Simulation summary

* SrY$_2$PtO$_6$ (space group P2$_1$/c): r2SCAN formation energy per atom -2.70 eV atom⁻¹
* La$_2$Ni$_4$Ge$_3$Si (space group P$\bar{4}$m2): r2SCAN formation energy per atom -0.72 eV atom⁻¹
* LiVFeSi (space group F$\bar{4}$3m): r2SCAN formation energy per atom -0.32 eV atom⁻¹
* Mg$_6$In$_5$Bi (space group Immm): r2SCAN formation energy per atom -0.12 eV atom⁻¹
* RbTlAs$_2$O$_6$ (space group C2/c): r2SCAN formation energy per atom -1.43 eV atom⁻¹
* LaCuNb$_2$O$_7$Cl (space group P4/mmm): r2SCAN formation energy per atom -2.67 eV atom⁻¹
* LiYbS$_2$ (lithium ytterbium sulfide) (space group R$\bar{3}$m): r2SCAN formation energy per atom -1.89 eV atom⁻¹
* orthorhombic perchloroethane: r2SCAN+rVV10 formation energy per atom -0.30 eV atom⁻¹
* Li$_2$SrAu$_2$Sb$_2$ (space group R$\bar{3}$m): r2SCAN formation energy per atom -0.78 eV atom⁻¹
* Ag$_2$Ga$_4$Al (space group R$\bar{3}$m): r2SCAN formation energy per atom 0.07 eV atom⁻¹
* Y$_3$Ir$_2$Ge$_3$ (space group Cmcm): r2SCAN formation energy per atom -1.02 eV atom⁻¹
* MnAg$_7$ (space group Fm$\bar{3}$m): r2SCAN formation energy per atom 0.04 eV atom⁻¹